formula, space group, method, surface energy [J/m2]
ScRuSi(101) slab, Pnma, r2SCAN meta-GGA, 1.53